DFT results

With r²SCAN+rVV10, we obtain for the reaction Si-N + H2S → Si-SH + H-N of one molecule with one Si-N bond in hydrogenated amorphous silicon carbonitride (SiCN:H) with 39% H (modelled as Si36N22C28H54) (at one 1.77 Å bond picked for a low transition state, with the attacked Si bonded to 2 N and 2 C, and the leaving N to 1 H and 2 Si at angles of 116° and 118° to the bond, in the product) (remark: the glass is a bond-switching model; the attacked bond doesn't fully break) a QTAIM charge of the attacked Si center of 2.80 e, a net atomic charge of the leaving N from Bader analysis of -1.64 e, a Bader effective charge of the S atom originating from the molecule of -0.59 e and a net Bader charge on the transferring H of 0.44 e.